Computed values

[PBE] ordered NbMo0.5W0.5SSe3 (space group Pm, monoclinic), 2/2 superlattice: density of states within about 0.4 eV of the Fermi level = 0.445 states/eV per atom
[rev-vdW-DF2] B2CTe, 2D sheet, 180°-twisted bilayer, B-on-B stacking (remark: doubtful): work function = 3.14 eV
[PBEsol] FePdNi2 (space group Pmm2): density of states within about 0.4 eV of the Fermi level = 0.931 states/eV per atom, spin polarisation near the Fermi level = -60.82 %, largest spin moment on one atom = 3.040 μB
[PBE+D3(BJ)] S2W, 2D sheet, 180°-twisted bilayer, S-on-S stacking: calculated band gap = 1.65 eV
[PBE+D3(BJ)] InS, sheet, two layers, turned 180°, S over a hollow: lattice constant a = 3.864 Å, mean distance to the nearest neighbour = 2.530 Å, height between the outermost atoms = 13.19 Å, spacing of the two layers' centres = 8.015 Å
[r²SCAN] PdSeTe (space group P3m1, trigonal): density of states within about 0.4 eV of the Fermi level = 0.400 states/eV per atom
[PET-MAD-S 1.6 (machine-learned potential)] AlIrMo6 (space group P-4m2, tetragonal), 2/2 superlattice: formation energy = -0.18 eV/atom
[AM05] ordered InAs0.25P0.25Sb0.5 (space group Pc, monoclinic), 2/2 superlattice: volume = 31.3 Å³/atom